Crystal  Space group  Method  Result
Au3GaSn  P21/m  r2SCAN  Re(ε) at 633 nm -16; ε″(633 nm) 21
tetragonal Au5Mg4Sb  P4/mmm  r2SCAN  formation enthalpy -0.45 eV/atom